DFT results

At the AM05 level, a neutral vacant O site (Va_O) (site 5 of 8) in In2 Mg3 O8 Sn1 (Cm, no. 8) (28-atom cell, from the pure elements) (remark: doubtful: it includes the strain energy of another functional's geometry) shows a defect formation enthalpy ΔH_f of 4.3 eV. At the N12 level, Co replacing Ca (Co_Ca) in Ca1 O5 V2 (P2_1/m, no. 11) (1 in 4) (remark: doubtful: the moment doesn't fit the electron count, so bands are partly filled on this k-mesh) shows a calculated largest E_g near the Fermi energy of 0.606 eV and a calculated energy separation between the highest filled and lowest empty states of 0.000 eV. According to r²SCAN, Cu4 In4 S4 Se3 Te1 (P1, no. 1) has a volume of 24 Å3/atom. At the SOGGA level, a (100) slab of Hf1 Nb2 Sn2 Zr1 (I4mm, no. 107) (6.0 Å film) shows a DOS within ~0.2 eV of E_F of 1.334 states/eV per atom. At the HSE06+D3(BJ) level, Cl replacing S (Cl_S) (site 3 of 3) in Pt1 S3 Se1 Zr1 (P3m1, no. 156) (1 in 12) shows a calculated largest E_g near the Fermi energy of 0.722 eV and a calculated energy separation between the highest filled and lowest empty states of 0.000 eV. At the optB88-vdW level, a neutral vacant Bi site (Va_Bi) (site 2 of 2) in Ba8 Bi5 Se1 (I-4, no. 82) (28-atom cell, from the pure elements) (remark: doubtful: it includes the strain energy of another functional's geometry) shows a defect formation enthalpy ΔH_f of 1.8 eV. According to WC, a (100) slab of Te1 Ti5 (Cmmm, no. 65) (8.1 Å film) has a DOS within ~0.2 eV of E_F of 1.583 states/eV per atom. At the r²SCAN level, C4 Mo1 Nb2 Ti1 (I-4m2, no. 119) shows a unit-cell parameter a of 4.414 Å and a c of 8.814 Å. According to r²SCAN, a neutral Ga-on-P antisite (Ga_P) (site 1 of 3) in Al1 Ga1 P1 Sb1 (P3m1, no. 156) (48-atom cell, from the pure elements) has a defect formation enthalpy ΔH_f of 2.1 eV. According to GGA-PBEsol, a (001) slab of Ni1 Si2 Ta2 (C2/m, no. 12) (8.0 Å film) has a DOS within ~0.2 eV of E_F of 0.529 states/eV per atom. According to GGA-PBEsol, a (001) slab of Br2 I2 In2 Sn1 (C2/m, no. 12) (15.0 Å film) has a γ_surf of 0.1 J/m^2. At the DSH level, S replacing O (S_O) in Ag1 B1 O2 (I-42d, no. 122) (1 in 16) shows a calculated largest E_g near the Fermi energy of 3.192 eV and a calculated energy separation between the highest filled and lowest empty states of 3.192 eV. At the r²SCAN level, a (10-10) slab of Ga3 Ge2 Ni1 Sc3 (P-62m, no. 189) (22.9 Å film) shows a DOS within ~0.2 eV of E_F of 0.418 states/eV per atom. At the AM05 level, Bi2 La1 Sn1 (P4/mmm, no. 123) shows a DOS within ~0.4 eV of E_F of 0.644 states/eV per atom. According to HSE06, Sn replacing Ti (Sn_Ti) (site 4 of 4) in Hf1 N4 Ti5 Zr2 (Pmm2, no. 25) (1 in 15) (remark: doubtful: it includes the strain energy of another functional's geometry) has a substitutional energy of 3.6 eV. According to sX-LDA, the (001) surface of GeSi5 (P2/c) (16.4 Å film, hydrogen-capped) (remark: doubtful: the cell's symmetry or starting geometry may have kept it from a lower structure) has a calculated smallest valence-to-conduction band gap at the same k-point of 1.084 eV.